{"formula": "SiH₂(ads) on the mixed Ni–Si termination of NiSi(010) (unit cell edges b < a < c)", "xc": "rev-vdW-DF2", "shortest silicon-silicon bond from adsorbate to surface [Å]": 2.31, "shortest Si–Ni bond length between adsorbate and surface [Å]": 2.51, "shortest H–Ni bond length between adsorbate and surface [Å]": 1.68, "maximum Si–H bond distance in the adsorbate [Å]": 1.61}